{"compound": "amorphous phase of GeSe", "system": "reaction Ge-Ge + CH3OH → Ge-OCH3 + H-Ge of one molecule with one Ge-Ge bond, reaction at one typical bond 2.47 Å long, with 2 Se and 2 Ge around the attacked germanium and 2 Se and 2 Ge around the outgoing one, whose remaining bonds lie 91°, 102° and 151° from the reacting bond", "method": "r2SCAN+rVV10", "remark": "this method missed its lab check on reaction energies; a learned potential made the glass; other bonds change too", "reaction energy (from the free gas and the empty glass, negative if favourable) [eV]": 1.59}